DFT results

hexagonal Lu₂CoAl₃ (space group P6₃/mmc) by r2SCAN meta-GGA -> ρ 7.65 g/cm3, ΔE vs. competing phases -10 meV/atom, cohesive energy (E_coh) 4.53 eV atom⁻¹, total DOS at the Fermi energy 0.42 per eV per atom
half-Heusler TiPtSn by r2SCAN meta-GGA -> ρ 10.13 g/cm3, ΔE vs. competing phases -257 meV/atom, cohesive energy (E_coh) 5.45 eV atom⁻¹
orthorhombic MgIrGa (space group Pnma) by r2SCAN meta-GGA -> ρ 10.44 g/cm3, cohesive energy (E_coh) 4.32 eV atom⁻¹, total DOS at the Fermi energy 0.13 per eV per atom
orthorhombic LiBi₃O₄Cl₂ (space group Amm2) by r²SCAN+rVV10 -> ρ 7.21 g/cm3, ΔE vs. competing phases 5 meV/atom, cohesive energy (E_coh) 3.90 eV atom⁻¹
Cu3Ru4O12 (space group Im-3), no spin by r2SCAN meta-GGA -> ρ 6.70 g/cm3, cohesive energy (E_coh) 4.73 eV atom⁻¹, total DOS at the Fermi energy 0.673 per eV per atom
orthorhombic Li₇N₂Br (space group Amm2) by r²SCAN+rVV10 -> ρ 2.05 g/cm3, cohesive energy (E_coh) 2.89 eV atom⁻¹
orthorhombic BaFeTeO₆ (space group C222₁) by r²SCAN+U -> ρ 5.16 g/cm3, ΔE vs. competing phases 11 meV/atom
cubic YPd₃S₄ (space group Pm-3n) by r2SCAN meta-GGA -> ρ 6.00 g/cm3, ΔE vs. competing phases 3 meV/atom, cohesive energy (E_coh) 4.58 eV atom⁻¹, total DOS at the Fermi energy 0.42 per eV per atom
tetragonal Lu₂FeS₄ (space group I4₁/amd) by r2SCAN meta-GGA -> ρ 5.64 g/cm3, ΔE vs. competing phases 52 meV/atom, cohesive energy (E_coh) 5.36 eV atom⁻¹
orthorhombic NaCu₂TaS₄ (space group Ama2) by DFT (PBE) -> ρ 3.66 g/cm3, cohesive energy (E_coh) 4.35 eV atom⁻¹
Li4NiFeO6 (space group C2) by r²SCAN+U -> ρ 4.13 g/cm3
cubic SiP₂, NM calculation by DFT (PBE) -> ρ 3.16 g/cm3, cohesive energy (E_coh) 3.98 eV atom⁻¹, total DOS at the Fermi energy 0.14 per eV per atom
rhombohedral ordered Bi₂Te₁.₅Se₁.₅ (space group R3m) by r²SCAN+D4 -> ρ 7.49 g/cm3, ΔE vs. competing phases 1 meV/atom
monoclinic Cs₂Ni(PO₄)(OH) (space group Cc) by r2SCAN meta-GGA -> ρ 4.14 g/cm3, ΔE vs. competing phases 57 meV/atom, cohesive energy (E_coh) 4.51 eV atom⁻¹
hexagonal CsScCl₃ (space group P6₃/mmc) by r²SCAN+U -> ρ 3.26 g/cm3, ΔE vs. competing phases 9 meV/atom, total DOS at the Fermi energy 0.39 per eV per atom
cubic perovskite CsHgCl₃ by r²SCAN+rVV10 -> ρ 4.96 g/cm3, cohesive energy (E_coh) 2.59 eV atom⁻¹, total DOS at the Fermi energy 0.037 per eV per atom